DFT results

HSE predicts that La on Al's site next to Si on Al's site in alpha-Al2O3 [R-3c] (charge 0, spin 1/2, about C1 symmetry, nucleus: Al with 6 O at 1.71 to 2.05 Å, 3.91 Å from the atom with the most spin) (remark: this charge is never the stable one; the isotropic part lacks core polarization) has a principal ²⁷Al hyperfine coupling of smallest magnitude of 46.4 MHz, an aluminum-27 A-tensor principal value ranked second by magnitude of 46.6 MHz and a principal ²⁷Al hyperfine coupling of largest magnitude of 54.5 MHz.
HSE predicts that the (Zr<sub>Al</sub> + Va<sub>N</sub>) complex in w-AlN (charge 0, spin 1, about Cs symmetry, nucleus: Al with 4 N at 1.88 to 1.90 Å, 3.31 Å from the atom with the most spin, mean of 2 alike) (remark: the isotropic part lacks core polarization) has a principal ²⁷Al hyperfine coupling of smallest magnitude of 4.22 MHz, an aluminum-27 A-tensor principal value ranked second by magnitude of 4.33 MHz and a principal ²⁷Al hyperfine coupling of largest magnitude of 6.03 MHz.